YSi3 [I4/mmm], Sn substituting for Si (site 2 of 2), 1 in 24 / DFT-HSE06 (remark: doubtful: it includes the strain energy of another functional's geometry) / substitutional energy 0.66 eV
hexagonal Co3ZrSi2 [P6/mmm], substitutional tin on the silicon site (Sn_{Si}), substituted fraction x = 1/12 / DFT-HSE06 / substitutional energy 2.75 eV
S4O15I2 [P1], Se substituting for I (site 1 of 2), 25% Se / DFT (LDA) / total spin moment m_s of the cell 1 Bohr magnetons
cubic AlV4Se8 [F-43m] / DFT-r2SCAN / DOS within ~0.4 eV of E_F 0.393 states/eV per atom / near-E_F spin polarization 17.83 % / largest local magnetic moment (spin contribution) 1.358 Bohr magnetons
orthorhombic AgIrMoW [Pmm2] / DFT-PBEsol / Debye temperature from elastic constants 358.2 K
monoclinic AuV [P21/m] / DFT-HSE06 / DOS within ~0.2 eV of E_F 0.591 states/eV per atom / ⟨v_F⟩ 4.758 10⁵ m/s
M-type gadolinium orthotantalate [C2/c] / DFT-PBEsol / largest local magnetic moment (spin contribution) 6.871 Bohr magnetons
CuC4N2H4Cl2, neutral chlorine monovacancy (V_{Cl}) in a sheet, 26-atom host supercell / DFT-PBEsol / total spin moment m_s of the cell 1 Bohr magnetons / largest local magnetic moment (spin contribution) 0.315 Bohr magnetons
MgZr2Ti [P4/mmm], neutral Ti interstitial, 36-atom cell, from the pure elements / SOGGA (remark: doubtful: it includes the strain energy of another functional's geometry) / E_form 1.78 eV
cubic trimagnesium dinitride, substitutional chromium on the magnesium site (Cr_{Mg}), substituted fraction x = 1/24 / DFT-HSE06 / calculated largest eigenvalue gap in the neighborhood of the Fermi level 1.379 eV / calculated ε(lowest unoccupied) − ε(highest occupied) 1.379 eV / total spin moment m_s of the cell 4 Bohr magnetons / largest local magnetic moment (spin contribution) 3.059 Bohr magnetons [experiment: undoped Mg3N2 (anti-bixbyite, Ia-3): band gap = 2.8 eV]
RbCuC2 [P42/mmc], neutral Cu vacancy, 32-atom cell, from the pure elements / DFT-r2SCAN / E_form 3.56 eV
rhombohedral Zn4Pt8Sc15Zr [R3m] / r2SCAN+rVV10 / DOS within ~0.4 eV of E_F 0.640 states/eV per atom